Calculations on the copper sulfate (101) surface (space group #112) (t_film = 11.8 Å) with HSE06 hybrid DFT yield a net magnetization of 0.17 Bohr magnetons per atom.
With DFT (PBEsol), we obtain for the Sc2IrCo (110) surface (space group #225) (t_film = 6.7 Å) (remark: doubtful) a net magnetization of 0.00 Bohr magnetons per atom.
Calculations on a (110)-oriented film of CoV (approximately 10 Å thick) with DFT (PBEsol) yield a net magnetization of 0.60 Bohr magnetons per atom.
With DFT-LDA, we obtain for a (110) film of Pt3Pd2 (about 8 Å thick ({100} on the underlying cubic axes), with Ni for the outermost Pd) a net magnetization of 0.31 Bohr magnetons per atom.